DFT results

beta-Si3N4 (space group P63/m), Mn on Si's site, charge +1, spin 1, about Cs symmetry, nucleus: N with 1 Mn at 1.74 Å and 2 Si at 1.78 Å, 1.74 Å from the atom with the most spin by r2SCAN on HSE06 geometries → e²Qq/h (¹⁴N) 0.94 MHz, ∫(ρ↑ − ρ↓) dV over the atom's Voronoi cell -0.066 electrons
sinoite (Si2N2O), Fe-on-Si substitution, charge +1, spin 3/2, about C1 symmetry, nucleus: N with 2 Si at 1.74 to 1.76 Å and 1 Fe at 1.80 Å, 1.8 Å from the atom with the most spin by DD-PBE0 on HSE06 geometries (remark: the ground state is unsure; the sign means little, as η is near 1) → e²Qq/h (¹⁴N) 2.89 MHz
wurtzite GaN (space group P63mc), vacancy of Ga next to a vacancy of N, charge +3, spin 3/2, about Cs symmetry, nucleus: N with 4 Ga at 1.93 to 1.96 Å, 2.99 Å from the atom with the most spin, mean of 2 alike by r2SCAN on HSE06 geometries (remark: a state with opposed spins is lower; the ground state is unsure) → e²Qq/h (¹⁴N) 0.26 MHz, ∫(ρ↑ − ρ↓) dV over the atom's Voronoi cell 0.049 electrons
AlN, Al self-interstitial, charge +2, spin 1/2, about C3v symmetry, nucleus: N with 4 Al at 1.87 to 1.89 Å, 5.7 Å from the atom with the most spin, mean of 3 alike by PBEsol on HSE06 geometries (remark: this charge is never the stable one) → e²Qq/h (¹⁴N) -0.15 MHz, ∫(ρ↑ − ρ↓) dV over the atom's Voronoi cell 0.008 electrons
h-BN (space group P6_3/mmc, No. 194), C-on-N substitution, at the measured lattice, charge 0, spin 1/2, about D3h symmetry, nucleus: N with 3 B at 1.44 to 1.45 Å, 2.54 Å from the atom with the most spin, mean of 6 alike by r2SCAN on HSE06 geometries → e²Qq/h (¹⁴N) -0.48 MHz, ∫(ρ↑ − ρ↓) dV over the atom's Voronoi cell 0.026 electrons
α-quartz SiO2, N interstitial defect, charge -2, spin 1/2, about C1 symmetry, nucleus: N with 2 Si at 1.73 to 1.76 Å, part of the defect and with the most spin by r2SCAN on HSE06 geometries (remark: this charge is never the stable one) → e²Qq/h (¹⁴N) 4.31 MHz, ∫(ρ↑ − ρ↓) dV over the atom's Voronoi cell 0.705 electrons